Simulation summary

When CaAlF5 [P21/c] is calculated with DD-r2SCANH, the computed band gap is 13.7 eV.